Simulation summary

amorphous InGaZnO4 with a low mass density of 5.24 g cm⁻³, O atom (neighbours Zn at 1.84 Å (which has 4 O), In at 2.09 Å (5 O), In at 2.14 Å (5 O); 2.79 Å from the defect) at an O vacancy (charge +2; the missing O was bonded to 1 Ga and 3 Zn; nearest metals Zn at 1.8 Å, Ga at 2.0 Å, Zn at 2.8 Å, Zn at 2.8 Å and In at 3.5 Å), 1 eV smearing, energy calibration from the experimental ZnO peak position
functional: r2SCAN with half a core hole
remark: such values missed their lab check; a learned potential made the glass; includes a lasting rearrangement of the glass
onset of the O K-edge absorption (where the cross-section reaches 0.25 Mb): 531.41 eV
centroid of the O K-edge absorption (over 528 to 548 eV): 538.78 eV
peak energy of the O K-edge absorption (1st of 5 peaks): 533.2 eV
peak energy of the O K-edge absorption (2nd of 5 peaks): 534.9 eV
peak energy of the O K-edge absorption (3rd of 5 peaks): 537.4 eV
peak energy of the O K-edge absorption (4th of 5 peaks): 544.4 eV